Calculated properties

formula, space group, case, method, remark, e²qQ/h of ²⁷Al [MHz], quadrupolar asymmetry parameter ηQ
theta-Al2O3, C2/m, "vacancy of Al, charge -2, spin 1/2, on the Al site with 4 O at a mean 1.77 Å, about Cs symmetry, nucleus: Al with 4 O at 1.75 to 1.77 Å, 4.31 Å from the atom with the most spin, mean of 2 alike", HSE, "the sign means little, as η is near 1", 5.52, 0.93
wurtzite AlN, "P6₃mc, hexagonal", "nitrogen on the aluminum site (N_Al), charge +3, spin 1/2, about Cs symmetry, nucleus: Al with 4 N at 1.88 to 1.91 Å, 4.77 Å from the atom with the most spin, mean of 2 alike", HSE, "the sign means little, as η is near 1", 2.61, 0.96